Calculated properties

- SrGeO3 (space group #2), (001) facet: DFT-r2SCAN ionisation energy 6.26 eV
- double perovskite Ba2MgWO6 (space group Fm-3m), (110) surface: DFT-r2SCAN ionisation energy 5.75 eV
- Ga2Sn2O7 (space group #15), (11-2) facet: DFT-r2SCAN ionisation energy 7.50 eV
- Hg3BeS4 (space group #121), (001) facet: r2SCAN+rVV10 ionisation energy 5.81 eV